Simulation summary

At the HSE06 level, a Ba self-interstitial (Ba_i) in BaSi7P10 in P1, #1 (remark: further charges may be stable) shows a (+2/+1) level relative to the valence band maximum of 1.27 eV, a (+2/+1) level's depth below the conduction band minimum of 0.11 eV, a (+1/0) level relative to the valence band maximum of 1.35 eV and a (+1/0) level's depth below the conduction band minimum of 0.03 eV.
According to HSE06, interstitial H (H_i) in Rb2Na3ReO6 in C2/m, #12 (remark: further charges may be stable) has a (+1/0) level relative to the valence band maximum of 2.70 eV and a (+1/0) level's depth below the conduction band minimum of 0.84 eV.
According to DD-RSH-CAM, As vacancy in Zn2Sn2As3P in C2 (site 2a at 0 0.77 0) (remark: further charges may be stable) has a (+1/0) level relative to the valence band maximum of 0.55 eV, a (+1/0) level's depth below the conduction band minimum of 0.51 eV, a (0/-1) level relative to the valence band maximum of 0.77 eV and a (0/-1) level's depth below the conduction band minimum of 0.29 eV.
At the HSE06 level, C on O's site in scheelite-type BaMoO4 in I41/a (remark: further charges may be stable) shows a (+4/+2) level relative to the valence band maximum of 2.74 eV, a (+4/+2) level's depth below the conduction band minimum of 2.84 eV, a (+2/+1) level relative to the valence band maximum of 3.10 eV, a (+2/+1) level's depth below the conduction band minimum of 2.48 eV, a (+1/0) level relative to the valence band maximum of 3.58 eV and a (+1/0) level's depth below the conduction band minimum of 2.00 eV.